DFT results

| Compound | Case | Theory | Remark | Intrinsic Ec from the steepest slope of the path (forward) [MV/cm] | Backward-switching intrinsic Ec, from the steepest gradient of the energy–polarization path [MV/cm] |
|---|---|---|---|---|---|
| wurtzite-type AlN with indium substituted on 4.17% and gadolinium on 4.17% of the cation sites | stress-free, one quasi-random Al44In2Gd2N48 cell, uniform polarization reversal through the layered hexagonal structure | DFT-LDA | the same calculation in r2SCAN+rVV10 missed its lab check; real films switch at far lower fields | 29.0 | 28.0 |
| polar orthorhombic (Pca21) ZrO2 with Ba on 6.25% of the cation sites and Nb on 12.5% of the cation sites | stress-free, one quasi-random Zr26Nb4Ba2O64 cell, uniform polarization reversal with the polar and spacer layers swapping roles | GGA-PBEsol | the same calculation in r2SCAN+rVV10 missed its lab check; real films switch at far lower fields | 9.6 | 8.3 |
| polar orthorhombic Hf₀.₅Zr₀.₅O₂ (space group 29) with cation-site Ba at 3.12% and compensating O vacancies on 1.56% of the O sublattice | (111) film at -1% biaxial strain, one quasi-random Zr16Hf15BaO63 cell, uniform polarization reversal with the polar and spacer layers swapping roles | r2SCAN+rVV10 | this method missed its lab check; real films switch at far lower fields | 11.6 | 8.2 |
| polar orthorhombic Hf₀.₅Zr₀.₅O₂ (space group 29) with cation-site Er at 6.25% and compensating O vacancies on 1.56% of the O sublattice | (111) film at +2% biaxial strain, one quasi-random Hf15Zr15Er2O63 cell, uniform polarization reversal with oxygen crossing the cation planes, through Pbcm | r²SCAN | the same calculation in r2SCAN+rVV10 missed its lab check; real films switch at far lower fields | 19.1 | 17.7 |
| polar orthorhombic HfO₂ (space group 29) with cation-site Y at 6.25% and compensating O vacancies on 1.56% of the O sublattice | (111) film at +1% biaxial strain, one quasi-random Hf30Y2O63 cell, uniform polarization reversal with the polar and spacer layers swapping roles | GGA-PBEsol | the same calculation in r2SCAN+rVV10 missed its lab check; another path to the same state is lower; real films switch at far lower fields | 16.2 | 13.5 |
| wurtzite-type AlN with magnesium substituted on 8.33% and germanium on 8.33% of the cation sites | stress-free, one quasi-random Al40Mg4Ge4N48 cell, uniform polarization reversal through the layered hexagonal structure | r²SCAN | the same calculation in r2SCAN+rVV10 missed its lab check; real films switch at far lower fields | 31.8 | 31.5 |
| polar orthorhombic (Pca21) ZrO2 with Y on 3.12% of the cation sites, Gd on 3.12% of the cation sites and compensating vacancies on 1.56% of the O sites | stress-free, one quasi-random Zr30YGdO63 cell, uniform polarization reversal with the polar and spacer layers swapping roles | GGA-PBEsol | the same calculation in r2SCAN+rVV10 missed its lab check; real films switch at far lower fields | 7.5 | 5.4 |
| wurtzite-type Al₀.₆₇Sc₀.₃₃N with calcium substituted on 4.17% and hafnium on 4.17% of the cation sites | stress-free, one quasi-random Al28Sc16Hf2Ca2N48 cell, uniform polarization reversal through the layered hexagonal structure | r2SCAN+rVV10 | this method missed its lab check; real films switch at far lower fields | 10.2 | 8.9 |
| cation–anion codoped Pca2₁ HfO₂ (Gd on 12.5% of cation sites, F on 6.25% of anion sites) | stress-free, one quasi-random Hf28Gd4O60F4 cell, uniform polarization reversal through the tetragonal structure | r²SCAN | the same calculation in r2SCAN+rVV10 missed its lab check; real films switch at far lower fields | 17.8 | 13.5 |
| polar orthorhombic (Pca21) HfO₂ with Al on 3.12% of the cation sites and V on 3.12% of the cation sites | stress-free, one quasi-random Hf30AlVO64 cell, uniform polarization reversal with the polar and spacer layers swapping roles | DFT-LDA | the same calculation in r2SCAN+rVV10 missed its lab check; real films switch at far lower fields | 15.8 | 15.7 |
| polar orthorhombic (Pca21) Hf₀.₅Zr₀.₅O₂ with Mg on 6.25% of the cation sites and Ta on 12.5% of the cation sites | stress-free, one quasi-random Hf13Zr13Ta4Mg2O64 cell, uniform polarization reversal with oxygen crossing the cation planes, through Pbcm | DFT-LDA | the same calculation in r2SCAN+rVV10 missed its lab check; real films switch at far lower fields | 16.4 | 17.3 |
| polar orthorhombic (Pca21) ZrO2 with Sc on 3.12% of the cation sites and V on 3.12% of the cation sites | stress-free, one quasi-random Zr30ScVO64 cell, uniform polarization reversal with the polar and spacer layers swapping roles | GGA-PBEsol | the same calculation in r2SCAN+rVV10 missed its lab check; real films switch at far lower fields | 8.9 | 8.6 |